Calculations on Nb2RuAl3 (space group #194) with hybrid DFT (HSE06) yield a theoretical band-gap energy of 0.00 eV. With DFT-PBEsol, we obtain for Ag2Al (space group P-62m) a mean atomic volume of 16.1 Å³ per atom.